{"compound": "CaNi5In", "space_group": "C2/m", "method": "r2SCAN", "a-axis lattice constant [Å]": 8.366, "b-axis lattice constant [Å]": 4.832, "lattice constant c [Å]": 10.19}